Computed values

According to DFT (r2SCAN), ThSi2-type yttrium disilicide (I4_1/amd) has a spectral bandwidth of optical hyperbolicity of 0.00 eV, a chroma C* of 7, a CIE L* of 84, an a* (CIE 1976 L*a*b*) of -1, a CIE b* of 7 and a minimum plasma frequency over polarization directions of 5.36 eV. At the DFT (r2SCAN) level, orthorhombic Sr3Ag6Cd5 (Immm) shows a shear modulus of 19 GPa and a Young modulus of 51 GPa. According to DFT (r2SCAN), BaSbAs (P21/m) has a ρ of 5.60 g/cm3, a decomposition energy (negative if stable) of -4 meV per atom, an atomization energy per atom of 3.42 eV atom⁻¹ and an electronic DOS g(E_F) of 0.32 per eV per atom. According to hybrid DFT (HSE06), triclinic SrLaTa2O3N3 (P1) has a total magnetic moment per atom of 0.00 μB per atom. At the DFT (r2SCAN) level, the (10-1) surface of LaHo3S6 (P21/m) shows a surface energy per unit area of 0.80 J/m². At the Boltzmann equation in r²SCAN+rVV10 level, hexagonal aluminum monotelluride (P6_3/mmc) shows an anisotropy factor κ_lat(max)/κ_lat(min) at T = 300 K from the BTE with the r2SCAN meta-GGA of 13.74, a lowest directional κ_L at 300 K (r2SCAN, phonon BTE) of 1.77 W/(m·K), a mean relative phonon linewidth at 300 K (dispersion-corrected r2SCAN) of 0.5 % and a r2SCAN BTE lattice thermal conductivity at 300 K, averaged over x, y and z of 16.78 W/(m·K). According to r²SCAN+rVV10, tetragonal InSn3Te4 (P4/mmm) has a plasma frequency along the a axis of 2.85 eV, an unscreened plasma frequency along b of 2.85 eV, an ω_p,c of 1.93 eV and a max. eigenvalue of the ω_p tensor of 2.85 eV. At the r²SCAN+U level, NiMnF6 (R-3) shows a shear modulus of 40 GPa and a Young modulus of 89 GPa. According to r²SCAN+rVV10, hexagonal BaSn3O4 (P-62c) has a ρ of 6.10 g/cm3 and an atomization energy per atom of 4.92 eV atom⁻¹. At the DFT (r2SCAN) level, Ba5Mo2N7 (P-1) shows an E_f of -1.06 eV atom⁻¹. According to hybrid DFT (HSE06), monoclinic Cu2ScSe3 (C2/m) has a computed energy gap of 0.00 eV. At the DFT (r2SCAN) level, the (30-31) surface of Ti4Al3 (P6/mmm) shows a surface energy per unit area of 2.07 J/m². At the DFT (r2SCAN) level, orthorhombic YZn11Al (Imm2) shows a volume per atom of 15.2 Å³ per atom. At the DFT (r2SCAN) level, Sc3AsTe2 (R-3m) shows a K_0 of 75 GPa. According to r²SCAN+rVV10, a trigonal Na7Cd2(0001) slab (P-3m1) (remark: perhaps lowered by a distortion) has a surface energy per unit area of 0.32 J/m². According to rev-vdW-DF2, orthorhombic LiAuS (Fddd) has a total magnetic moment per atom of 0.00 μB per atom.